Simulation summary

Q: What does SCAN give for HfBaN2O8 (#164)?
A: The ΔH_f is -1.4 eV atom⁻¹.

Task: estimate the r²SCAN result for PbPu (#65).
Answer: ΔH_f -0.5 eV atom⁻¹

Q: What does LDA give for Sn2MgS2Se (#107) (remark: doubtful: it includes the strain energy of another functional's geometry)?
A: The ΔH_f is -0.8 eV atom⁻¹.

Q: What does PBEsol give for ScAg2AsS4 (P2/m)?
A: The ΔH_f is -0.6 eV atom⁻¹.